Calculated properties

Task: estimate the rSCAN result for monoclinic HfTi2MoN2 (space group C2) (remark: doubtful: it includes the strain energy of another functional's geometry).
Answer: mixing energy relative to Ti3MoN2 and Hf3MoN2 in the Imm2 structure 2.022 meV/atom